According to PBEsol, a neutral Cd vacancy (site 3 of 5) in MgCd5SeTe5 [Pm] (24-atom cell) has a mean outward shift of the defect site's first shell of neighbours of -0.253 Å and a largest shift of a host atom of 0.295 Å.
At the r2SCAN level, the neutral point defect Ge_Ca (8-fold site) in Ag3Ca4Ge [R-3m, rhombohedral] (supercell of 32 atoms) shows a mean outward shift of the defect site's first shell of neighbours of -0.311 Å and a largest shift of a host atom of 0.647 Å.
According to r2SCAN, the neutral point defect Zr_Hf (site 2 of 6) in NbZrHf6N8 [Cm, monoclinic] (supercell of 48 atoms) has a mean outward shift of the defect site's first shell of neighbours of 0.041 Å and a largest shift of a host atom of 0.043 Å.
According to r2SCAN, a neutral O vacancy (next to 2 Zr) in Ba2ZrSnO6 [P4/mmm] (30-atom cell) has a mean outward shift of the defect site's first shell of neighbours of -0.005 Å and a largest shift of a host atom of 0.040 Å.
According to r2SCAN, the neutral point defect Ge_Si (site 1 of 3) in Sn7Ge6Si3 [Pm, monoclinic] (supercell of 32 atoms) has a mean outward shift of the defect site's first shell of neighbours of 0.047 Å and a largest shift of a host atom of 0.053 Å.
At the r2SCAN level, the neutral point defect Pt_Ag in AgPt6Hf [P4/mmm, tetragonal] (supercell of 32 atoms) shows a mean outward shift of the defect site's first shell of neighbours of -0.024 Å and a largest shift of a host atom of 0.053 Å.
According to r2SCAN+D3(BJ), the neutral point defect S_Se (site 1 of 7) in Sn3ZrSSe7 [P1, triclinic] (supercell of 24 atoms) has a mean outward shift of the defect site's first shell of neighbours of -0.012 Å and a largest shift of a host atom of 0.155 Å.
At the r2SCAN level, a neutral Ga vacancy (site 3 of 3) in Ga6PAs5 [P-4m2] (24-atom cell) shows a mean outward shift of the defect site's first shell of neighbours of -0.069 Å and a largest shift of a host atom of 0.121 Å.
At the r2SCAN level, a neutral Co-on-Ge antisite (site 3 of 3) in Co8Ge5Si3 [R3] (32-atom cell) shows a mean outward shift of the defect site's first shell of neighbours of -0.021 Å and a largest shift of a host atom of 0.156 Å.
At the r2SCAN level, a neutral Pd vacancy (next to 4 Ag and 8 Pd) in Pd6AuAg [P4/mmm] (32-atom cell) shows a mean outward shift of the defect site's first shell of neighbours of -0.038 Å and a largest shift of a host atom of 0.085 Å.
At the r2SCAN+D3(BJ) level, a neutral S vacancy (site 1 of 4) in HfSnS2Te2 [P3m1] (36-atom cell) shows a mean outward shift of the defect site's first shell of neighbours of 0.412 Å and a largest shift of a host atom of 0.427 Å.
At the r2SCAN level, a neutral Ca-on-Zn antisite in Ca2Pt4ZnSi3 [P-4m2] (40-atom cell) shows a mean outward shift of the defect site's first shell of neighbours of 0.158 Å and a largest shift of a host atom of 0.163 Å.
According to r2SCAN, the neutral point defect V_Be (10-fold site) in NbBe12 [I4/mmm, tetragonal] (supercell of 52 atoms) has a mean outward shift of the defect site's first shell of neighbours of -0.018 Å and a largest shift of a host atom of 0.077 Å.
According to r2SCAN, the neutral point defect As_Hg (site 3 of 4) in Hg4CdAs2I4 [P2_1, monoclinic] (supercell of 44 atoms) has a mean outward shift of the defect site's first shell of neighbours of -0.193 Å and a largest shift of a host atom of 0.345 Å.
At the r2SCAN level, a neutral Cl vacancy in MgInCl3 [Pm-3m] (40-atom cell) shows a mean outward shift of the defect site's first shell of neighbours of 0.100 Å and a largest shift of a host atom of 0.244 Å.
At the r2SCAN level, the neutral point defect V_P (site 2 of 2) in Sr8AsP5 [I-4, tetragonal] (supercell of 28 atoms) shows a mean outward shift of the defect site's first shell of neighbours of 0.213 Å and a largest shift of a host atom of 0.271 Å.
At the PBEsol level, the neutral point defect V_Zn in ZnGdAsO [P4/nmm, tetragonal] (supercell of 32 atoms) (remark: doubtful: the result may have an error that comes from the set-up or the analysis) shows a mean outward shift of the defect site's first shell of neighbours of -0.105 Å.
At the r2SCAN level, the neutral point defect Si_C (next to 1 Si and 3 Ti) in TiSi2C3 [P3m1, trigonal] (supercell of 54 atoms) shows a mean outward shift of the defect site's first shell of neighbours of 0.328 Å and a largest shift of a host atom of 0.355 Å.
At the r2SCAN+rVV10 level, the neutral point defect V_S (site 3 of 5) in Mo2Ti2S5Te3 [P3m1, trigonal] (supercell of 36 atoms) shows a mean outward shift of the defect site's first shell of neighbours of 0.838 Å and a largest shift of a host atom of 2.210 Å.
According to PBEsol, the neutral point defect V_O (next to 1 Ca and 1 Sn) in Sn3CaBa4O12 [Im-3m, cubic] (supercell of 40 atoms) has a mean outward shift of the defect site's first shell of neighbours of 0.077 Å and a largest shift of a host atom of 0.261 Å.
According to r2SCAN, a neutral Si-on-Sn antisite in SnGeSi4 [P-3m1] (36-atom cell) has a mean outward shift of the defect site's first shell of neighbours of -0.176 Å and a largest shift of a host atom of 0.195 Å.
At the r2SCAN level, a neutral O vacancy in IrIn8O8 [I4/mmm] (34-atom cell) shows a mean outward shift of the defect site's first shell of neighbours of 0.172 Å and a largest shift of a host atom of 0.228 Å.
At the r2SCAN level, the neutral point defect Al_In in AlInSc2N4 [Cmmm, orthorhombic] (supercell of 48 atoms) shows a mean outward shift of the defect site's first shell of neighbours of -0.164 Å and a largest shift of a host atom of 0.219 Å.
According to r2SCAN, the neutral point defect V_Se in Al2MgSe4 [I-4, tetragonal] (supercell of 56 atoms) has a mean outward shift of the defect site's first shell of neighbours of -0.157 Å and a largest shift of a host atom of 0.550 Å.